formula, symmetry, case, method, DOS near EF (about ±0.2 eV) [states/eV per atom]
hexagonal ReB2, P63/mmc, +2% uniaxial strain along [1-100], DFT (LDA), 0.213